First-principles data

When tetragonal B2 N1 P1 (No. 115) (+4.5% uniaxial deformation along [001], cell otherwise fixed) is calculated with B3LYP, the calculated VBM–CBM gap is 2.4 eV.